According to RPBE, the (101) facet of InIrSn (space group P4/nmm) has an adsorption energy of CH3 by RPBE of 0.94 eV.
According to RPBE, the (0001) surface of Pt2InSn2 (space group P63mc) has an adsorption energy of CH3 by RPBE of 0.69 eV, an adsorption energy of C by RPBE of 4.49 eV and an adsorption energy of C less that of CH3 by RPBE of 3.80 eV.
At the RPBE level, the (10-14) surface of Er2NiBi2 (space group R3m) shows an adsorption energy of CH3 by RPBE of 0.46 eV.
At the RPBE level, the (001) facet of GaGd2Ni4P3 (space group P4mm) shows an adsorption energy of CH3 by RPBE of 0.38 eV, an adsorption energy of C by RPBE of 2.41 eV and an adsorption energy of C less that of CH3 by RPBE of 2.02 eV.